Simulation summary

Ba2SH2 [P-3m1] | DFT-r2SCAN | atomic volume: 25.9 Å3/atom
Pb2LaTaO6 [R-3] | DFT-HSE06 | atomic volume: 15.6 Å3/atom